Calculations on trigonal Th2As2Se [P-3m1] with r2SCAN (remark: without LO-TO splitting) yield a highest Γ-point phonon frequency of 180 cm-1.
Calculations on trigonal SrTbZn2Ga2 [P-3m1] with HSE06 yield a near-Fermi-level density of states (DOS, window half-width ≈ 0.2 eV) of 0.314 states/eV per atom, a degree of spin polarisation around EF of -1.91 % and a largest single-site spin moment (m_max) of 6.088 μ_B.
With GW (G0W0 from HSE06), we obtain for orthorhombic Mg2Zn3S2Te3 [Imm2] a theoretical band gap of 2.52 eV.
With PBEsol, we obtain for orthorhombic Cr2Mn [Cmcm] (+1.6% biaxial strain in the (010) plane) a lowest optical phonon frequency at Γ (imaginary shown as negative) of 118.5 cm-1.
With PBEsol+DMFT, we obtain for orthorhombic Ti3MoCN3 [Pmm2] a long-time d-shell moment in the paramagnet (maximum over sites) of 0.177 μ_B, a largest instantaneous d-electron local moment of 1.710 μ_B and a mass enhancement factor of 1.160.
With SCAN0, we obtain for ZrGeO4 [I-4m2] a theoretical lowest direct band-gap energy E_dir of 6.265 eV.
Calculations on ZrS3 [P21/m] (+1% uniaxial strain along [100]) with r2SCAN+D3(BJ) yield a lowest optical phonon frequency at Γ (imaginary shown as negative) of 82.95 cm-1.
With PET-MAD-S 1.6 (machine-learned potential), we obtain for monoclinic CaOF [C2/m] (remark: without LO-TO splitting) a highest Γ-point phonon frequency of 887 cm-1.
Calculations on cubic InAl3As4 [P-43m] (+1.6% uniaxial strain along [001]) with r2SCAN yield an energy difference ΔE with respect to the unstrained lattice of 1.416 meV per atom and an axial stress under uniaxial loading (tensile positive) of 1.203 GPa.
Calculations on tetragonal Co2NiAl [P4/mmm] (at 3 GPa) with BEEF-vdW yield a lowest optical phonon frequency at Γ (imaginary shown as negative) of 183.6 cm-1.
With r2SCAN, we obtain for rhombohedral Gd3GaO6 [R3] a net spin moment of 2.10 μB per atom.
Calculations on rhombohedral Pb6CdSTe6 [R3m] (+1.5% biaxial strain in the (0001) plane) with PBEsol (remark: without LO-TO splitting) yield a highest Γ-point phonon frequency of 180 cm-1.